DFT results

Crystal	Space group	System	Theory	Typical nearest-neighbour Co–Co separation [angstrom]	Typical nearest-neighbor distance from Co to Si [angstrom]	Typical nearest-neighbour Si–Si separation [angstrom]
cubic Co1 Si2	Fm-3m	chemical (antisite) disorder, S = 0.89, where S = 1 is full order and S = 0 a random alloy, magnetic moments started ferromagnetic	DFT-PBEsol	3.74	2.26	2.60